DFT results

When the (10$\bar{1}$0) In$_2$Rh$_2$Sn surface [No. 164] (11.5 Å film) is calculated with HISS+SOC, the work function is 4.53 eV.

We ran r2SCAN on the (110) Ge$_2$RuW surface [No. 225] (8.6 Å film) and found that its work function is 4.49 eV.

We ran PBEsol on the (001) surface of Ca5Pt2 [C2/c] (11.2 Å film) and found that its work function is 2.96 eV.

We ran rev-vdW-DF2 on the (100) CuRb$_2$S$_4$Ta surface [No. 70] (6.9 Å film) and found that its work function is 3.91 eV.

When the (110) PbYb surface [No. 123] (7.5 Å film) is calculated with HSE06, the work function is 3.60 eV.

We ran HSE06 on the (010) Ba$_3$CaMg surface [No. 63] (12.1 Å film) and found that its work function is 2.37 eV.

We ran HSE06 on the (010) C$_2$NiPu surface [No. 38] (4.5 Å film) and found that its work function is 3.64 eV.

When the (010) surface of TiMoAl2 [Imm2] (12.6 Å film) is calculated with r2SCAN, the work function is 4.32 eV.